Simulation summary

Crystal; Space group; Method; r²SCAN band gap including spin–orbit coupling [eV]
FrMoO3F; P4bm, #100; r²SCAN with spin-orbit coupling; 2.12